## V_In near the interface of Al₂O₃ with cation-terminated In₀.₅Ga₀.₅As(001), In₀.₅Ga₀.₅As side of interface 2 between the lower cation-terminated In₀.₅Ga₀.₅As(001) surface and Al₂O₃, depth 0.3 Å, site bonded to 2 As and 3 O
DFT (r2SCAN) results
remark: one site in one model; the defect moves or rebonds away from this site; includes a wider rearrangement of the stack; not converged with the cell's size; the same calculation in HSE06 missed its lab check
thermodynamic charge transition level ε(+1/-1) referenced to the In₀.₅Ga₀.₅As valence band maximum: 0.14 eV